Computed values

r2SCAN+rVV10 run on Pca2_1 Hf0.5Zr0.5O2 (110) slab in vacuum (8 cation layers), 1 NH3 adsorbed for every 37 Å² of each face, alternately stacked Hf and Zr planes, polar direction parallel to c (remark: not checked against measurements; sensitive to the arrangement of H; the k-mesh can miss a band edge) finished: E_vac − E_CBM(bulk) averaged over both faces = 1.62 eV
r2SCAN run on Al3Zr in Pm-3m, Al on Zr's site finished: Ω_rel (supercell size: 216 sites) = -1.3 Å³, d_min(defect–Al) = 2.82 Å, Bader charge of the Al defect atom = 0.13 e
RPBE//rev-vdW-DF2 run on *CH2OH → *CHOH + *H on C54-TiSi2(111) (Si-terminated) finished: activation energy from the adsorbed reactant = 0.87 eV
LAK on r2SCAN geometries run on amorphous In-Ga-Zn oxide (In:Ga:Zn = 1:4:1), Ga atom (neighbours O at 1.85, 1.86, 1.86 and 1.87 Å; nearest metal Ga at 3.09 Å; 2.93 Å from the defect) at interstitial H (charge 0; as H on metal; nearest metals Zn at 1.7 Å, Zn at 1.8 Å, Ga at 2.9 Å, Ga at 3.0 Å and In at 3.1 Å) (remark: a learned potential made the glass; the structure isn't a minimum in HSE06; this form is never the stable one in HSE06) finished: atomic s spin population ρs in the PAW sphere = -0.002 electrons, p contribution to the atom's net spin in its projector augmented-wave (PAW) sphere = -0.003 electrons, spin-up minus spin-down d occupation in the atom's PAW sphere = 0.000 electrons
harmonic transition-state theory on r2SCAN+rVV10//rev-vdW-DF2 run on reaction Ni(dmap)2* → Ni(CH3N(CH2)CH2CH(CH3)O)(dmap)* + H* on Ni(111), dmap: 1-dimethylamino-2-propoxide (remark: the same calculation in rev-vdW-DF2 missed its lab check on barriers) finished: decadic logarithm of the forward rate coefficient in s⁻¹ at 200 °C = 4.8, decadic logarithm of the forward rate coefficient in s⁻¹ at 300 °C = 6.2, decadic logarithm of the forward rate coefficient in s⁻¹ at 400 °C = 7.2, log10 of the reactive sticking probability at 300 °C = 0.0
r2SCAN run on amorphous In-Ga-Zn oxide (In:Ga:Zn = 1:1:2), O atom (bonded to 1 In, 1 Ga and 1 Zn; 2.91 Å from the defect) at interstitial H (charge -1; as a hydroxyl; nearest metals Zn at 2.6 Å, Zn at 2.6 Å, Ga at 2.6 Å, Ga at 2.6 Å and In at 2.9 Å) (remark: such values missed their lab check; a learned potential made the glass; metals trap two of the electrons, and in HSE06 such forms are almost never as stable as charge +1; includes a lasting rearrangement of the glass) finished: ¹⁷O C_Q = 4.58 MHz, ηQ = 0.17
r2SCAN+rVV10 on rescaled PBEsol geometries run on Mo in Im-3m, atomic F_ads on the (110) face, step-site F bonded to 2 edge Mo, non-reconstructed (5 4 -1) slab, steps ∥ [1-11], 11.5 Å terraces, 8.1 Å of step per adsorbate (remark: not checked against measurements) finished: E − E(most stable terrace site) = -0.66 eV
LDA run on wurtzite-structure GaN containing 33.3 at.% magnesium and 16.7 at.% tantalum relative to total cations, 0 GPa, Ga24Mg16Ta8N48 quasirandom supercell, single configuration (remark: not checked against measurements) finished: a-axis lattice parameter = 3.276 Å, c-axis length = 5.143 Å
transition-state theory on ωB97M-V//r2SCAN+rVV10 run on non-crystalline HfO2 with 6.7 surface OH groups per square nanometer, tetrakis(tert-butoxo)hafnium adsorbed on a full inhibitor layer of butylphosphonic acid (bound by BuPO3H2 + OH* → PC4H10O3* + H2O; 3.3 per nm²), in-plane cell area 1.19 nm² (remark: not checked against measurements; crowded by its periodic images; one patch of a glass that a learned potential made; with estimated vibrations) finished: activation energy for molecular desorption from the Arrhenius equation at 250 °C = 1.03 eV, log10 of the molecular desorption rate constant in s⁻¹ at 150 °C = 8.5, log10 of the molecular desorption rate constant in s⁻¹ at 250 °C = 10.9, log10 of the molecular desorption rate constant in s⁻¹ at 350 °C = 12.4
r2SCAN run on Sn atom at the [1-100]-axis symmetric tilt grain boundary on the (11-22) plane of hcp Ru, replacing ruthenium 2.3 Å from the grain-boundary plane, one solute atom for every 0.95 nm² (remark: this method missed its lab check) finished: solute binding energy relative to a substitutional site in bulk Ru, negative if bound = -0.16 eV
LAK + Boltzmann transport with a constant mean free path run on Sr2Au6Zn3 in R-3c, cell and coordinates from the r²SCAN meta-GGA (remark: the same calculation in r2SCAN missed its lab check; the mean Hall coefficient's sign depends on the scattering that is assumed) finished: ordinary Hall effect (OHE) coefficient in a weak a-axis magnetic field at 295 K (negative for electrons) = -2.47 ×10⁻¹⁰ m³/C, normal Hall coefficient at 295 K in a weak magnetic field parallel to c (negative for n-type conduction) = 3.53 ×10⁻¹⁰ m³/C, direction-averaged ordinary low-field Hall coefficient RH at 295 K (negative for electrons) = -0.471 ×10⁻¹⁰ m³/C
r2SCAN+rVV10 run on Si(100)-(2×1), with one OH and one H on each dimer, and every OH on the same side of the row, loss peak (mostly the Si-H stretch of SiH bonded to three Si) in the infrared difference spectrum (after less before, reacting groups only, field normal to the surface, 20 cm-1 line width) of the step O-H* + MoO2Cl2 → O-MoO2Cl* + HCl, 1.2 nm² cell (remark: not checked against measurements; this method's intensities are noisy on Si and Ge, and weak ones by twofold or more; the product may have lower forms) finished: infrared (IR) absorption intensity lost per simulation cell, as for one line of the same height = 37 km/mol
PBEsol run on wurtzite-structure GaN containing 4.17 at.% calcium and 4.17 at.% silicon relative to total cations, 0 GPa, Ga44Ca2Si2N48 quasirandom supercell, single configuration (remark: the same calculation in r2SCAN+rVV10 missed its lab check) finished: ε∞,⊥ = 5.83, high-frequency dielectric constant parallel to the c axis = 6.00
HISS run on regular Al-O bond near the a-Al2O3/a-InGaZnO4 interface, 0.3 Å into the amorphous InGaZnO4 from interface 1, total charge 0, reaction: among the atoms of Al-O + HF, a step that breaks In-O, In-O, In-O, In-O, In-O, O-Al and O-H and forms In-F, In-O, In-O, In-O, In-O, O-Al and O-H (remark: one path at one site in one model; may include a change elsewhere in the stack; not checked against measurements) finished: IS energy referenced to the separated reactants, neutral site and gas-phase HF = -0.69 eV, final-state energy on the reaction path, measured from the unreacted neutral site and isolated HF = -0.52 eV
ωB97M-V//ωB97X-D3(BJ) run on gaseous Ru(cod)⁻, anion of: (1,5-cyclooctadiene)ruthenium (remark: more diffuse functions might bind the anion more) finished: 2S+1 (ground state) = 2
scalar-relativistic r2SCAN run on an isolated pair of neutral Be and Rb atoms, lowest electronic state found, positive if the Rb end is positive finished: net electric dipole at a pair distance of 0.8 Å = 0.82 D, net electric dipole at a pair distance of 0.9 Å = 4.64 D, net electric dipole at a pair distance of 1 Å = 5.19 D, net electric dipole at a pair distance of 1.1 Å = 3.58 D, net electric dipole at a pair distance of 1.2 Å = 4.36 D, net electric dipole at a pair distance of 1.3 Å = 5.02 D
ωB97M-V//ωB97X-D3(BJ) run on Mn(OAc)⁺ formation via neutral loss of OAc from Mn(OAc)2⁺ in the gas phase (remark: not checked against measurements) finished: 0 K dissociation energy = 3.80 eV
HSE06 on r2SCAN geometries run on amorphous form of InGaZnO4, O atom (neighbours Ga at 1.81 Å (which has 3 O), Zn at 1.99 Å (4 O), In at 2.16 Å (6 O); 1.86 Å from the defect) at an O vacancy (charge +1; the missing O was bonded to 2 Ga and 1 Zn; nearest metals Ga at 1.7 Å, Ga at 1.8 Å, Zn at 2.0 Å, In at 3.7 Å and Zn at 3.8 Å) (remark: not checked against measurements; a learned potential made the glass; this form is never the stable one in HSE06) finished: oxygen-17 isotropic hyperfine coupling (HFC) = -109 MHz, principal ¹⁷O hyperfine coupling constant of smallest magnitude = -92.0 MHz, intermediate-magnitude principal value of the ¹⁷O hyperfine tensor = -92.0 MHz, largest-magnitude principal value of the ¹⁷O hyperfine tensor = -142 MHz
DLPNO-CCSD(T)/CBS//B3LYP-D4 plus ωB97M-V/SMD solvation run on Si–Si oxidation by HO2⁻(aq) in silicon modeled as the Si(SiH3)2(OH)-SiH3 cluster, microsolvated by 2 additional H2O, c(etchant) = 1 mol/L, oxidation in multiple steps (remark: this method missed its lab check) finished: ΔGRC relative to isolated reactants (T = 25 °C) = -5.2 kJ/mol, first transition-state free energy referenced to the reactants at infinite separation (silicon–oxygen bond formation, 25 °C) = 22.7 kJ/mol, free energy ΔG of the reaction intermediate referenced to infinitely separated reactants (adduct, 25 °C) = 13.5 kJ/mol, G_rel of TS2 (Si–O formation + Si–Si scission + O–O scission + H transfer, 25 °C, zero at isolated reactants) = 13.1 kJ/mol, product-complex free energy at 25 °C, referenced to the free reactants = -542.3 kJ/mol
transition-state theory on optB88-vdW//r2SCAN+rVV10 run on non-crystalline Al2O3 with 7.2 surface OH groups per square nanometer, diethylzinc adsorbed, cell footprint 1.11 nm², gas pressure set to 10 Pa (remark: not checked against measurements; one patch of a glass that a learned potential made; the slab has a lower form) finished: log₁₀ of the equilibrium fractional surface coverage of the undissociated molecule at 250 °C, reactions excluded = -3.3
transition-state theory on r2SCAN+rVV10 run on W (110), bare, tetrakis(dimethylamido)zirconium adsorbed on a full inhibitor layer of (dimethylamino)trimethylsilane (bound by SiMe3(NMe2) → SiC5H14N* + ½ H2; 2.0 per nm²), less one molecule per cell,, in-plane cell area 1.48 nm² (remark: not checked against measurements; with estimated vibrations) finished: activation energy for molecular desorption from the Arrhenius equation at 250 °C = 2.41 eV, log10(ν_des / s⁻¹) for desorption of the intact molecule at 250 °C = 24.1, log10 of the molecular desorption rate constant in s⁻¹ at 150 °C = -4.6, log10 of the molecular desorption rate constant in s⁻¹ at 250 °C = 0.9, log10 of the molecular desorption rate constant in s⁻¹ at 350 °C = 4.6
PBEsol ΔSCF on r2SCAN+rVV10 geometries run on amorphous SiO2 with 4.1 Si-CH3 per nm², surface C atom (bonded to 3 H, and to C of the adsorbate; 1.7 Å below the adsorbate-free surface's top heavy atom) beside reacted acetic acid (turned into C3H7O2 (with CH3 from the slab, on Si)), coverage 0.69 per nm² (remark: its lab check passed, but had no case like this; one small patch, and a learned potential made the glass; other products may be lower) finished: C 1s core ionization energy (relative to the vacuum level of the surface with no adsorbate, calibrated using one experimental peak) = 289.31 eV
r2SCAN-D4/SMD//B3LYP-D4 run on aqueous reaction CH3C(O)OOH + H14F2Si10 (SMILES F[Si]1(F)[SiH]2[SiH2][SiH]3[SiH2][SiH]([SiH2]2)[SiH2][SiH]1[SiH2]3) → CH3COOH + H14F2OSi10 (SMILES F[Si]1(F)O[SiH]2[SiH2][SiH]3[SiH2][SiH]([SiH2]2)[SiH2][SiH]1[SiH2]3), undissociated solutes at 1 mol L⁻¹ in pure water, no explicit solvent molecules (remark: checked against only a few measurements) finished: ΔrG(25 °C) = -503.0 kJ/mol
rev-vdW-DF2 run on surface reaction CHC(CF3)O_ads → CF3CO_ads + CH_ads over Ir(211) finished: C–C separation in the transition state of the bond undergoing scission = 1.81 Å, magnitude of the imaginary vibrational wavenumber at the saddle point, slab kept rigid = 475 cm⁻¹, total net Bader charge of the adsorbed species in the TS geometry = -0.72 e, zero-point vibrational energy correction to the forward reaction barrier = -0.10 eV
harmonic transition-state theory on optB88-vdW//rev-vdW-DF2 run on surface reaction AlH2F_ads → AlHF_ads + H_ads on IrAl(110), Al/Ir termination (remark: the same calculation in rev-vdW-DF2 missed its lab check on barriers; a bond is so stretched that an adsorbate may be little more than its pieces) finished: decadic logarithm of the forward rate coefficient in s⁻¹ at 200 °C = 12.7, decadic logarithm of the forward rate coefficient in s⁻¹ at 300 °C = 12.9, decadic logarithm of the forward rate coefficient in s⁻¹ at 400 °C = 13.0, log10 of the reverse reaction rate per site in s⁻¹ at unit coverages and 300 °C = 9.9
LDA run on barium-doped tetragonal ZrO2 (space group P42/nmc) with Ba on 3.12% of its cation sites and compensating vacancies on 1.56% of its O sites, Zr31BaO63 SQS supercell, one configuration, matched to the polar phase's (111) plane at +2% biaxial strain, own lowest-energy orientation (remark: not checked against measurements; the tetragonal cell is distorted, and is tetragonal only on average) finished: mean optical dielectric constant = 5.48
r2SCAN+rVV10 run on β-Si3N4(0001) with 6.0 NH2/nm² and 6.0 NH/nm², band of the scissor of NH2 bonded to Si (4 modes per cell) at the reacting site before the step N-H* + Hf(MeCp)2Me(OMe) → N-Hf(MeCp)2(OMe)* + CH4, 1.5 nm² per periodic cell (remark: such values missed their lab check in r2SCAN+rVV10) finished: intensity-weighted band centre (harmonic) = 1530 cm⁻¹, ω_harm (D in place of H) = 1145 cm⁻¹
r2SCAN run on N-doped amorphous In-Zn-O (one N_O, In:Zn = 1:2), charge +1, as N bonded to an O, with O bonded to Zn at 2.05 Å, Zn at 2.05 Å, In at 2.16 Å, and N bonded to Zn at 1.95 Å, Zn at 2.00 Å, In at 2.26 Å (remark: a learned potential made the glass) finished: R_O-N = 1.548 Å, highest harmonic LVM wavenumber of the defect in a rigid host = 705 cm⁻¹, atoms-in-molecules (AIM) charge on that oxygen atom = -0.92 e, atoms-in-molecules (AIM) charge on that nitrogen atom = -0.86 e
PBEsol on HSE06 geometries run on h-BN, V(B)-H(i), at the measured lattice, charge 0, spin 1, about C2v symmetry, nucleus: N with 2 B at 1.40 Å, with the most spin, mean of 2 alike finished: ¹⁴N isotropic hyperfine coupling constant = 23.9 MHz, axial part b of the ¹⁴N hyperfine interaction (A∥ = a_iso + 2b) = 18.2 MHz, ¹⁴N quadrupole coupling constant e²qQ/h = 3.97 MHz, local spin population from Voronoi analysis = 0.711 electrons
HSE06-D3(BJ)//r2SCAN+rVV10 run on bare bixbyite Y2O3(111) surface, reaction Y* + HfCl4(g) → [1 Hf in Y's place, with 1 Cl adsorbed]* + YCl3(g) at a top Y atom (originally bonded to 5 O), 1.94 nm² slab cell (remark: not checked against measurements) finished: ΔE of the conversion reaction = -2.00 eV
PBE0-D3(BJ) run on gaseous IrI3 (remark: a ground state's spin is unsure) finished: singlet–triplet energy difference E(S) − E(T) = 7.9 kJ/mol, energy of the quintet relative to the triplet = 18.1 kJ/mol
r2SCAN+rVV10 run on Sc-doped layered hexagonal AlN (27.1% of cation sites, layers held flat), in-plane cell vectors of the wurtzite phase's (0001) plane scaled by 0% biaxial strain, one special quasi-random Al35Sc13N48 cell finished: V/N_cation = 20.17 Å³, ratio of the c to the a lattice parameter = 1.384, mean biaxial stress (tension positive) = -28.1 GPa